First-principles data

According to HSE06-D3(BJ)//r2SCAN+rVV10, the etch step (*O)SiF3 + CH3F(g) → *OCH3 + SiF4(g) (CH3F breaking the last Si-O back bond; once the site has reacted with 1 HF) on α-quartz SiO₂(0001) slab terminated with 9.7 fluorine atoms per nm² (1.44 nm² supercell) (remark: r2SCAN+rVV10 missed its lab check on barriers; a barrierless path may exist; a higher saddle may lie on the way; other bonds change too; the saddle covers only a later part of the step) has an energy barrier from the adsorbed reactants to the transition state of 3.42 eV, a ΔE‡ measured from the separated reactants of 3.21 eV and an overall E_a (max. rise from any state to a later one, incl. desorption) of 3.42 eV.
According to rev-vdW-DF2//r2SCAN+rVV10, the reaction N-H* + SiBr4 → N-SiBr3* + HBr (first ligand exchange) on (0001) surface of β-Si₃N₄ covered with NH₂ (6.0 nm⁻²) and NH (6.0 nm⁻²) (1.50 nm² surface cell) (remark: r2SCAN+rVV10 missed its lab check on barriers) has an E_a (from the adsorbed state) of 0.32 eV, an E(TS) − E(separated reactants) of -0.08 eV and a reverse activation barrier from an intermediate of 0.33 eV.